NiVN2Br2 (space group P-6m2), on the lattice of FeVN2Br2 by rev-vdW-DF2 → calculated band gap 0.00 eV